Computed values

| compound | space group | case | measured | functional | remark | result |
|---|---|---|---|---|---|---|
| system of composition SiHFBr$_2$ | - | - | - | VASP (PBE-TS) | - | U$_{latt}$ 42.9 kJ mol⁻¹; V$_m$ 77.6 cm³/mol; D$_{calc}$ 2.68 g/cm³ |
| monoclinic Ca$_2$RhSi$_2$ | C2/m | - | - | r²SCAN | - | D$_{calc}$ 3.87 g/cm³; formation energy with respect to competing phases 49 meV/atom; cohesion energy 4.55 eV per atom; density of states at the Fermi energy 0.38 per eV per atom |
| tetragonal CaIr$_2$Ge$_2$ | I4/mmm | - | - | r²SCAN+rVV10 | - | formation enthalpy -0.72 eV per atom |
| Heusler Cu$_2$ZrAl(100) | Fm$\bar{3}$m | - | - | r²SCAN | - | surface energy 2.00 J m⁻² |
| unstrained W | - | - | - | VASP (PBE) with frozen cores | counted from the easy core | energy of the hard-core configuration 147 meV per b |
| marcasite FeS$_2$ | Pnnm | - | density 4.9 g/cm³ (marcasite), cohesive energy 3.92 eV per atom (marcasite) | r²SCAN | - | D$_{calc}$ 4.93 g/cm³; formation energy with respect to competing phases -94 meV/atom; cohesion energy 4.04 eV per atom |
| cubic ReTeSe | F$\bar{4}$3m | H interstitial | - | r²SCAN+rVV10, against HSE06's band edges | - | donor depth below E$_c$ 0.52 eV; acceptor level of interstitial hydrogen above the valence-band maximum 0.11 eV; depth ΔE of the deepest defect level from the closer of E$_c$ and E$_v$ 0.11 eV |
| NbBrCl | F-43m | - | - | r²SCAN | - | high-frequency dielectric constant ε$_∞$ (r2SCAN) 6.50 |
| tetragonal KCoO$_2$(001) | P4/nmm | - | - | r²SCAN+rVV10 | - | ionisation energy 2.99 eV |
| ZrAu3 | Pmmn | - | - | r²SCAN | - | formation enthalpy -0.55 eV per atom |
| rhombohedral KAuH$_2$ | R$\bar{3}$m | - | - | HSE | - | computed direct band gap 4.14 eV |
| 10 µm of 4H-GaN, doped to 2e15 cm⁻³ | - | - | - | GGA-PBEsol | - | formation energy relative to the binaries 3.4 meV/atom |